First-principles data

Q: What does scalar-relativistic MP2 give for a free pair of neutral oxygen and chromium atoms (lowest electronic state found, relative to the separate atoms) (remark: not checked against measurements)?
A: The energy relative to the separated atoms at R = 0.9 Å is 34.57 eV, the energy relative to the separated atoms at R = 1 Å is 18.42 eV, the energy relative to the separated atoms at R = 1.1 Å is 8.310 eV, the energy relative to the separated atoms at R = 1.2 Å is 1.970 eV, the energy relative to the separated atoms at R = 1.3 Å is -1.403 eV and the energy relative to the separated atoms at R = 1.4 Å is -3.233 eV.

Task: estimate the r2SCAN meta-GGA result for the 14 Zn atoms in amorphous phase of In-Ga-Zn-O with 3:1:1 cation stoichiometry (defect-free, quenched sample 2) (remark: not checked against measurements; a learned potential made the glass).
Answer: standard deviation of the initial-state Zn 1s core-level shift across atoms 0.21 eV, minimum minus mean Zn 1s binding energy in the initial-state approximation -0.42 eV and maximum initial-state Zn 1s binding-energy shift relative to the mean over these atoms 0.30 eV

Q: What does PBEsol on r2SCAN geometries give for Ru substituting for Hf at the cation-centred (111) coherent twin boundary in hafnium mononitride [Fm-3m, cubic] (remark: not checked against measurements; the reference site may not be converged; a lower structure may be missing)?
A: The segregation energy at the site closest to the fault plane (negative = bound) is -0.358 eV.

Q: What does r2SCAN+rVV10 with HSE06 band edges give for an interstitial W atom (Wᵢ) in monoclinic arsenic(III) selenide [P2₁/c, monoclinic] (remark: a lower state may be missing; such peaks were too low in GaN)?
A: The peak photon energy emitted if electron capture by the +1 charge state is radiative is 0.96 eV.

Task: estimate the rev-vdW-DF2 result for an adlayer of NiCp on Ni/Si-terminated NiSi(111) (1.54 nm² cell) (remark: not checked against measurements; at best metastable in rev-vdW-DF2; a forced packing, past saturation; lies above a mixture of thinner and denser layers in rev-vdW-DF2).
Answer: adlayer formation energy per adsorbate at 4.5/nm², with bulk Ni, gaseous CH₄ and gaseous H₂ as reference states 5.16 eV

Q: What does LAK on r2SCAN geometries give for an O atom (bonded to 2 In, 1 Ga and 1 Zn; 3.03 Å from the defect) at interstitial H (charge -1; as H on metal; nearest metals Ga at 1.7 Å, Ga at 1.8 Å, In at 2.7 Å, Zn at 3.0 Å and Ga at 3.3 Å) in amorphous phase of In-Ga-Zn-O with 2:1:2 cation stoichiometry (remark: such values missed their lab check; a learned potential made the glass; usually not the lowest form at this charge)?
A: The NQCC C_Q for ¹⁷O is 1.64 MHz.

Task: estimate the RPBE+D4 result for diffusion of the Si vacancy in bulk C54 TiSi2 (remark: the same calculation in r2SCAN missed its lab check).
Answer: E_m 0.57 eV

Q: What does r2SCAN on r2SCAN+rVV10 geometries give for intact adsorbed CF4 on Al₂O₃(0001) (α phase, clean surface) (coverage 0.73 per nm²)?
A: The vacuum level with the adsorbate relative to that of the adsorbate-free surface is -0.34 eV.

Task: estimate the HSE06 hybrid DFT result for an interstitial Fe atom (Feᵢ) in β-trisilicon tetranitride (charge +1, spin 3/2, about S6 symmetry, nucleus: Si with 4 N at 1.72 to 1.76 Å, 3.47 Å from the atom with the most spin, mean of 6 alike).
Answer: atomic spin population (Voronoi partitioning) 0.001 electrons

Q: What does optB88-vdW//rev-vdW-DF2 give for the conversion of Al(N(CH₃)₂)2* and Ti(CH₃)Cl₃* to Al(N(CH₃)₂)2Cl* and Ti(CH₃)Cl₂* on aluminum-terminated γ-TiAl(110) (remark: the same calculation in rev-vdW-DF2 missed its lab check; close to its periodic image, so may depend on the cell's size; a lower minimum lies just before the saddle)?
A: The energy barrier measured from the isolated adsorbed reactants is 0.52 eV.

Task: estimate the ωB97M-V/C-PCM//B3LYP-D4 result for the aqueous cleavage of the Zn-O bond of Zn(OH)(H2O)2-OZn(OH)(H2O)2 (a cluster model of an oxide of In, Ga, Zn or Sn, such as IGZO or ITO) by acetic acid (3 further explicit waters, etchant at 1 mol/L, a path on which the metal first binds the new group) (remark: this method missed its lab check; the metal has fewer neighbors than in many solids, so may react far more easily than its film; the metal may hold too few waters; ωB97M-V's barriers on metals are below measured ones; forms with a further bridge, which can be much lower, were left out).
Answer: maximum Gibbs energy rise from the reactants or any minimum to a later transition state at 25 °C 31.4 kJ/mol and decadic logarithm of the Eyring–Polanyi rate per bond in s⁻¹ at 25 °C with etchant at 1 mol dm⁻³ 7.3

Q: What does PBEsol ΔSCF on r2SCAN+rVV10 geometries give for a C atom (in CH3; bonded to 3 H, and to O of the surface) of reacted CH2 (turned into CH3 (with H from the slab, on O)) on hydroxylated monoclinic HfO₂(-111) surface (2.3 terminal OH/nm², 2.3 bridging OH/nm²) (coverage 0.76 per nm²) (remark: not checked against measurements; other products may be lower)?
A: The ΔBE(C 1s) vs. gas-phase CH₄ (reference C bonded to 4 H) is 0.06 eV.

Q: What does ωB97X-D3(BJ) give for gaseous HOI⁺ (doublet, cation of: hypoiodous acid)?
A: The Hirshfeld partial charge on oxygen is -0.10 e, the Hirshfeld partial charge on hydrogen is 0.25 e, the Hirshfeld partial charge on iodine is 0.85 e, the Hirshfeld spin density on O is 0.23, the Hirshfeld spin density on H is 0.01 and the Hirshfeld spin density on I is 0.76.

Q: What does optB88-vdW//rev-vdW-DF2 give for MoOCl4 adsorbed on Mo(321) (remark: the same calculation in rev-vdW-DF2 missed its lab check on binding energies)?
A: The Gibbs adsorption energy within the harmonic approximation at 200 °C and 10 Pa is -5.40 eV, the Gibbs adsorption energy within the harmonic approximation at 300 °C and 10 Pa is -5.13 eV and the Gibbs adsorption energy within the harmonic approximation at 400 °C and 10 Pa is -4.85 eV.

Task: estimate the r2SCAN meta-GGA result for an O atom (bonded to 2 In and 1 Ga; 2.85 Å from the defect) at an O vacancy holding one H (charge -1; as H on metal; the missing O was bonded to 3 In and 1 Ga; nearest metals Ga at 2.3 Å, In at 2.3 Å, In at 2.4 Å, In at 2.5 Å and Zn at 3.1 Å) in amorphous phase of In-Ga-Zn-O with 1:2:1 cation stoichiometry (remark: not checked against measurements; a learned potential made the glass; it may ionize in a larger cell; metals trap two of the electrons, and in HSE06 such forms are almost never as stable as charge +1; includes a lasting rearrangement of the glass; without the cell's charged background, about 0.2 eV higher per unit of positive charge; with the core hole its sign may differ).
Answer: initial-state O 1s binding energy relative to the average for oxygen in the defect-free film -0.44 eV and initial-state O 1s core-level binding energy shift relative to the same atom in the defect-free structure 0.04 eV

Q: What does a mean-field microkinetic model on RPBE//rev-vdW-DF2 (worse than guessing on published processes) give for thermal ALD of Ni2Si on Ni-terminated δ-Ni2Si(100) (axes b < a < c) from NiCp2, then SiCl4, then H2 (doses: 10 Pa for 2 s then 100 Pa for 10 s then 100 Pa for 10 s, with 5 s purges) (remark: this model missed its lab check; the model has no sink for the precursor's carbon, so any that stays limits growth; no growth of Ni2Si; that may be false, as this functional puts deposition too far uphill)?
A: The net growth per cycle (GPC) of Ni at 400 °C is 0.00 atoms/nm² and the net growth per cycle (GPC) of Si at 400 °C is 0.00 atoms/nm².

Q: What does r2SCAN+rVV10 give for dicarbonyl(cyclopentadienyl)(ethyl)ruthenium adsorbed on amorphous Ta₂O₅ with 4.7×10¹⁴ OH/cm² (1.27 nm² cell) (remark: not checked against measurements; one patch of a glass that a learned potential made; the slab has a lower form)?
A: The molecular adsorption energy (negative if bound) is -1.15 eV.

Task: estimate the binary-encounter-Bethe (BEB) theory on Hartree-Fock orbitals with an ωB97M-V threshold result for gaseous [InF3]2 (name: indium trifluoride dimer) (remark: not checked against measurements; its ionization threshold is unsure).
Answer: total ionisation cross section σ_ion for 15 eV electrons 0.0717 Å², total ionisation cross section σ_ion for 20 eV electrons 1.14 Å², total ionisation cross section σ_ion for 30 eV electrons 4.37 Å², total ionisation cross section σ_ion for 50 eV electrons 8.64 Å², total ionisation cross section σ_ion for 70 eV electrons 10.7 Å² and total ionisation cross section σ_ion for 100 eV electrons 11.9 Å²

Task: estimate the r2SCAN+rVV10 result for SiMe3Cl adsorbed on bare β-Mo2N(001) (coverage 0.69 per nm², intact) (remark: the surface is metastable, as it has a lower form; at best metastable, as a reacted form is lower in r2SCAN+rVV10).
Answer: q_ads (Bader, net) -0.05 e and adsorption-induced work function change -0.77 eV

Q: What does LAK on r2SCAN geometries give for an O atom (bonded to 3 In at 2.12 to 2.23 Å) in amorphous phase of In-Ga-Zn-O with 3:1:2 cation stoichiometry (defect-free, quenched sample 7) (remark: such values missed their lab check; a learned potential made the glass)?
A: The NQCC C_Q for ¹⁷O is 2.04 MHz.

Q: What does r2SCAN meta-GGA give for a periodically ordered alloy containing 1 Sn_Al per 8 Al lattice sites in aluminium nitride [P6₃mc, hexagonal] (wurtzite structure, neutral Al7SnN8 cell of symmetry P3m1, in tension along [0001], other stresses relaxed) (remark: run without spin, though a magnetic state lies lower at the highest stress)?
A: The ε_trans along [2-1-10] at ε_axial = +11.9% is -1.6 % and the ε_trans along [2-1-10] at ε_axial = +12.5% is -1.6 %.

Q: What does rev-vdW-DF2 give for the titanium monosilicide(101) surface [Pnma, orthorhombic] (outer planes as cut: Ti/TiSi/Si/Si at depths of 0.0/1.0/1.4/2.2 Å, axes: 6.5 × 3.6 × 5.0 Å) (remark: not checked against measurements)?
A: The E_surf is 2.51 J/m^2.

Q: What does r2SCAN-D4//ωB97X-D3(BJ) give for the gas-phase dissociative ionization e⁻ + Hf(NH2)3(NMe2) → Hf(NH2)3 + NMe2⁺ + 2 e⁻ (remark: not checked against measurements; a ground state's spin is unsure; the ion is taken intact, though it has a lower isomer)?
A: The thermochemical threshold at 0 K is 12.39 eV.

Q: What does r2SCAN + Boltzmann transport with a constant relaxation time give for SrIn [Fdd2, orthorhombic] (r2SCAN structure, axes c < a < b) (remark: this method missed its lab check on Hall coefficients for a constant mean free path; its Fermi surface is small, so slight doping could change this greatly; so anisotropic that a polycrystal's value can lie far from the mean)?
A: The ordinary low-field Hall coefficient R_H for B ∥ a at 295 K (negative for electrons) is -17.2 ×10⁻¹⁰ m³/C, the ordinary R_H (B ∥ b, B → 0, 295 K) is 45.8 ×10⁻¹⁰ m³/C, the R_H (ordinary, B → 0, B ∥ c, T = 295 K, negative if electron-like) is -75.2 ×10⁻¹⁰ m³/C and the 295 K ordinary Hall coeff. (low field, avg. over directions, − for electrons, + for holes) is -15.5 ×10⁻¹⁰ m³/C.